| crystal | symmetry | system | functional | result |
|---|---|---|---|---|
| In4NPSb2 | R3m | +1.5% biaxial strain in the (0001) plane | MACE-MPA-0 (machine-learned potential) | V/N 28.6 Å³/atom |
| Bi2TeO6 | Cmce | under an applied pressure of 3 GPa | DD-r2SCANH | computed band gap Eg 3.28 eV |
| Ga3AgFe2 | P4/mmm | (110)-layered antiferromagnetic order | EV93 | DOS near EF (about ±0.4 eV) 0.654 states/eV per atom; largest local spin magnetic moment μ_spin 1.353 μ_B |
| SnAgMn2S4 | I-4 | - | r2SCAN | V/N 23.5 Å³/atom |